Os3IrB4 (space group No. 38) by r2SCAN → volume 10.4 Å³ per atom
BaPd (space group No. 194) by PBE → formation energy -0.57 eV per atom
Y3InO6 (space group Pcca), no spin by r2SCAN → volume 14.5 Å³ per atom
Mo6SbS8 (space group No. 148) by r2SCAN → volume 18.5 Å³ per atom
ScIrBi (space group I4mm) by r²SCAN+rVV10 → formation energy -0.66 eV per atom
HfN/(AlN)_7/GaN (ε = +0%, In in channel layer no. 3) by LDA (remark: planes in order from the GaN) → sheet density 41.2 10¹²/cm², mean barrier height 1.28 eV, least buckling of a nitride plane 0.54 Å, depth of the electron gas 5.32 Å, subband splitting 1.02 eV
NpBi2 (space group No. 11) by PBEsol → energy to lift an f electron into the empty bands, in the Hubbard-I limit 1.5 eV
SnICl (space group P4/nmm) by r²SCAN+rVV10 → volume 29.2 Å³ per atom
LaInI (space group No. 164) by vdW-DF-cx → formation energy -1.01 eV per atom
YCoSb2 (space group C2/c), no spin by r2SCAN → formation energy -0.46 eV per atom
YThN2 (space group I41/amd), (100) surface by r2SCAN → work function 2.17 eV
Pb3Br2F4 (space group No. 139) by r2SCAN → density 7.62 g/cm³, energy above competing phases 5 meV/atom, cohesive energy 3.70 eV/atom
PbTiO4(0 1 0) surface (space group No. 13) by r2SCAN → semilocal ionisation energy 7.18 eV, semilocal electron affinity 5.17 eV
ThO(1 1 1) surface (space group No. 225) by r²SCAN+rVV10 → surface energy 1.45 J/m²
Ta Σ5(210) GB with Be by PBE → work of separation 4.20 J/m², embrittling potency -0.855 eV per solute, segregation energy of the least bound solute -2.06 eV, boundary expansion 0.523 Å
V5Sb4 (space group No. 87) by r2SCAN → volume 20.5 Å³ per atom
SrHBr (space group No. 129) by r²SCAN+U ΔSCF, scaled to measurement → estimated energy of Eu²⁺'s lowest 4f-5d absorption 2.93 eV
Si: silicon with 2 Pt and 2 H added, structure 838d9c by PBEsol → energy from the start -0.10 eV
LaRhP(1 0 1) surface (space group No. 109) by r²SCAN+rVV10 → surface energy 1.53 J/m²
Ba3Ca2LaSi3 (space group No. 59) by PBE → volume 34.3 Å³ per atom
RhZrTe4 (space group No. 10) by r²SCAN+rVV10 → density 6.96 g/cm³, cohesive energy 4.29 eV/atom, states at Fermi level 0.411 per eV per atom
SrBNCl2 (space group P321) by r²SCAN+rVV10 → formation energy -2.25 eV per atom
K4NaAlO4 (space group No. 50) by r2SCAN → net magnetic moment 0.00 μB per atom
Au5Ga(11-20) surface (space group No. 193) by r2SCAN → surface energy 0.75 J/m²
GaSb under +1.5% strain by golden rule on k·p from HSE with spin-orbit coupling, exact exchange interpolated by composition → radiative coefficient B 2.35 10⁻¹⁰ cm³/s
Na3VO4 (space group Pmn21) by r2SCAN → density 2.60 g/cm³, energy above competing phases -82 meV/atom, cohesive energy 4.75 eV/atom [lab value: Na3VO4 (cubic): density 2.722 g/cm³]
FeB-type LaSi(2 1 0) surface by RPBE → adsorption energy of N by RPBE -1.29 eV
10% CdTe-alloyed ZnTe:As (N_As = 10^19.3 cm⁻³, T_growth = 1000 °C, anion share = 0.2) by HSE (33% exact exchange) defect energies in mass action → log10 of the holes per cm³ 19.28, log10 of the compensating charge per cm³ 17.81
LiLa2Ru(3 3 1) surface (space group No. 225) by r²SCAN+rVV10 → surface energy 0.67 J/m²
YRu (space group Pm-3m) by PBE → density 7.99 g/cm³, cohesive energy 5.73 eV/atom, states at Fermi level 0.81 per eV per atom
Cd3(OH)6·2H2O (space group C2/m) by r²SCAN+rVV10 → formation energy -1.15 eV per atom
PdBi2 (space group No. 139), compare: structure by LDA against the same structure → energy in LDA above the lower structure in its try's report 52 meV per atom